DFT results

r²SCAN run on amorphous 4:2:3 indium-gallium-zinc oxide, O atom (neighbours In at 2.12 Å (which has 6 O), In at 2.14 Å (6 O), In at 2.18 Å (6 O); 2.84 Å from the defect) at an O vacancy (charge +1; the missing O was bonded to 2 In and 1 Ga; nearest metals Ga at 1.7 Å, In at 2.0 Å, In at 2.1 Å, In at 3.1 Å and Ga at 3.2 Å) (remark: a learned potential made the glass; this form is never the stable one in HSE06) finished: integrated s spin density within the atom's PAW sphere = 0.005 electrons, on-site p spin magnetisation within the PAW radius = 0.043 electrons
optB88-vdW//r²SCAN+rVV10 run on pristine W(110), reaction [C5H7O2]* + Mo(CO)6 → [C5H7O2]Mo(CO)5* + CO at a full inhibitor layer of acetylacetone (enol) (bound by Hacac → C5H7O2* + ½ H2; 2.7 per nm²), supercell area of 1.48 nm² (remark: not checked against measurements) finished: apparent barrier (transition state vs. separated reactants) = 1.46 eV, activation energy from the adsorbed state = 1.96 eV, ΔE_rxn (separated reactants → adsorbed products) = 0.91 eV, ΔE, separated reactants → separated products = 0.92 eV
rev-vdW-DF2 run on hydroxylated h-La2O3(0001) (10.0 OH nm⁻²), band of the bend of OH bonded to three La (mixed with the bend of OH bonded to two La; the 4th highest in wavenumber of 6 such; 5 modes per cell), simulation cell of 1.2 nm² (remark: such values missed their lab check in r2SCAN+rVV10; one of several forms of this termination) finished: harmonic vibrational frequency (intensity-weighted average) = 619 cm^-1
DD-RSH-CAM run on ordered Hf0.5Zr0.5O2 [P-1], B-on-Hf substitution, chemically ordered alloy (remark: this method missed its lab check) finished: transition level (+3/0) above E_v = 1.65 eV, transition level (+3/0) below E_c = 4.86 eV, acceptor level (0/-1) above E_v = 1.76 eV, acceptor level (0/-1) below E_c = 4.75 eV
PBEsol run on Co [P63/mmc], loosely packed step along the [1-100] direction on the (0001) facet, unreconstructed monolayer-high steps modeled by a (1 1 -2 10) vicinal slab with 6.1 Å terraces, mean value for the two steps that alternate (remark: such dipoles came out smaller than the few measured ones) finished: step-edge dipole p_step per unit cell along the step (positive if the work function drops) = 0.385 D
r²SCAN-D4//ωB97X-D3(BJ) run on gas-phase dissociation GeMeI → GeMe + I (remark: not checked against measurements) finished: bond dissociation energy (BDE) at 0 K = 2.94 eV
harmonic transition-state theory on optB88-vdW//rev-vdW-DF2 run on CH2CH* → CH2C* + H* on Ru(10-11) (remark: the same calculation in rev-vdW-DF2 missed its lab check on barriers) finished: log10 k_fwd (s⁻¹) at 200 °C = 11.9, log10 k_fwd (s⁻¹) at 300 °C = 12.2, log10 k_fwd (s⁻¹) at 400 °C = 12.3, common logarithm of the rate constant of the back reaction in s⁻¹ per site, at 300 °C and unit coverages = 6.3
PBEsol ΔSCF on r²SCAN+rVV10 geometries run on NiAl(110) (clean surface), Mo atom (bonded to 6 C) of intact adsorbed Mo(CO)6, areal coverage of 1.08 per square nanometer (remark: its lab check passed, but had no case like this; its calibration, in a metal, may not carry over; at best metastable, as a reacted form is lower; less sure for a transition metal in a compound) finished: Mo 3d5/2 core-level binding energy relative to E_F (calibrated against one experimental peak) = 228.52 eV